DFT results

Q: What does HISS give for GdSc4 (space group I4/mmm)?
A: The density of states within about 0.4 eV of the Fermi level is 0.834 states/eV per atom, the spin polarisation near the Fermi level is 15.16 % and the largest spin moment on one atom is 7.525 μB.

Q: What does rVV10 give for ordered FeSi0.5Ge0.5 (space group P4/mmm)?
A: The density of states within about 0.4 eV of the Fermi level is 0.601 states/eV per atom, the highest zone-centre vibration of the computed cell is 332.8 cm⁻¹ and the energy of mixing from FeSi and FeGe in the Pm-3m structure is 48.80 meV/atom.

Q: What does PBEsol give for IrPt2 (space group C2/m)?
A: The density of states within about 0.4 eV of the Fermi level is 1.442 states/eV per atom.

Q: What does r2SCAN+rVV10 give for Hf2ZrTi3N6 (space group C2/m) (9 GPa)?
A: The density of states within about 0.4 eV of the Fermi level is 0.365 states/eV per atom.